{"formula": "amorphous InGaZnO4 of low density (4.75 g/cm³)", "case": "O atom (bonded to 2 In and 1 Ga at 1.86 to 2.14 Å), defect-free, quenched sample 7", "xc": "DFT (r2SCAN)", "remark": "such values missed their lab check; a learned potential made the glass", "quadrupole coupling C_Q of ¹⁷O [MHz]": 4.59, "field-gradient asymmetry η": 0.45}
{"formula": "the fcc Al(111) / about 10 Å of melt-quenched TaN / fcc Al(111) junction", "case": "mean of 3 small samples, listed from the bottom up, close-packed rows parallel, the two leads twinned", "xc": "r²SCAN + Landauer transport", "remark": "this method missed its lab check on sharp joins of pure metals; a learned potential made the glass; the film is partly ordered", "specific resistance [fΩ m²]": 3.80}
{"formula": "the gas-phase dissociative electron attachment e⁻ + i-C3F7CN → (CF3)2CCN + F⁻", "case": "parent molecule: heptafluoroisobutyronitrile", "xc": "B2GP-PLYP-D3(BJ)//ωB97X-D3(BJ)", "remark": "not checked against measurements", "thermochemical threshold energy at 0 K [eV]": 0.75}
{"formula": "thermal ALD of Rh on Rh(111) from RhH(PF3)4, then chd", "case": "doses: 10 Pa for 2 s then 100 Pa for 10 s, with 5 s purges, chd: 1,3-cyclohexadiene", "xc": "a mean-field microkinetic model on rev-vdW-DF2 (worse than guessing on published processes)", "remark": "this model missed its lab check; by-products leave only because the model's crowding weakens their binding; unlimited, CVD-like growth from an endless supply of gas, with solid C favoured", "net Rh growth per cycle (100 °C) [atoms/nm²]": 0.18}